Computed values

1. gaseous PtCl3⁺, cation of: platinum trichloride: ωB97M-V//ωB97X-D3(BJ) ground-state 2S + 1 value 1
2. gaseous YI, name: yttrium monoiodide: ωB97M-V//ωB97X-D3(BJ) ground-state 2S + 1 value 1
3. gaseous Ru(C4H6)(CO)⁺, cation of: (butadiene)(carbonyl)ruthenium: ωB97M-V//ωB97X-D3(BJ) ground-state 2S + 1 value 2
4. gaseous SbOCl2⁺, rearranged, cation of: dichlorooxoantimony: ωB97M-V//ωB97X-D3(BJ) ground-state 2S + 1 value 1
5. gaseous Hf(NEtMe)2, name: bis(ethylmethylamido)hafnium: ωB97M-V//ωB97X-D3(BJ) ground-state 2S + 1 value 1
6. gaseous RhCl3, name: rhodium trichloride: ωB97M-V//ωB97X-D3(BJ) (remark: a ground state's spin is unsure) ground-state 2S + 1 value 1
7. gaseous Mo(EtCp)2H⁺, cation of: bis(ethylcyclopentadienyl)hydridomolybdenum: ωB97M-V//ωB97X-D3(BJ) (remark: a ground state's spin is unsure) ground-state 2S + 1 value 3
8. gaseous RhCp(PH3)⁻, anion of: (cyclopentadienyl)(phosphine)rhodium: ωB97M-V//ωB97X-D3(BJ) ground-state 2S + 1 value 2
9. gaseous MoO(OEt)⁺, cation of: ethoxooxomolybdenum: ωB97M-V//ωB97X-D3(BJ) ground-state 2S + 1 value 3
10. gaseous Mo(HCOO)(OH)Br2: ωB97M-V//ωB97X-D3(BJ) 2S + 1 of the lowest-energy spin state 3
11. gaseous WCl⁻, anion of: tungsten monochloride: ωB97M-V//ωB97X-D3(BJ) ground-state 2S + 1 value 5
12. gaseous IrF2(NH2), name: amidodifluoroiridium: ωB97M-V//ωB97X-D3(BJ) ground-state 2S + 1 value 1